Ra3VO5 (space group I4/mcm) by r2SCAN+U -> net magnetic moment 0.00 μB per atom
Fe9(PO4)8 (space group P-1) by r2SCAN+U -> electrons per atom (filled shells, Fe 3d) 5.8, band centre from the valence band top (filled shells, Fe 3d) -5.96 eV, electrons per atom (filled shells, P 3p) 1.0, band centre from the valence band top (filled shells, P 3p) -6.64 eV, electrons per atom (filled shells, O 2p) 5.1, band centre from the valence band top (filled shells, O 2p) -4.50 eV
CaNiIO6 (space group P312) by r²SCAN -> theoretical band gap 0.50 eV
L12 LaPb3 (space group Pm-3m) by r²SCAN -> mean Bader charge (La) 1.36 e, mean Bader charge (Pb) -0.45 e